When dissolved Li in Nb (Im-3m) is calculated with optB86b-vdW on r2SCAN geometries (remark: the same calculation in r2SCAN missed its lab check on differences between solutes), the equilibrium activation enthalpy of vacancy-assisted diffusion, with its most stable site as the zero of energy is 3.19 eV. When Os solute in W (No. 229) is calculated with PBEsol on r2SCAN geometries (remark: the same calculation in r2SCAN missed its lab check on differences between solutes), the equilibrium activation enthalpy of vacancy-assisted diffusion, with its most stable site as the zero of energy is 4.55 eV.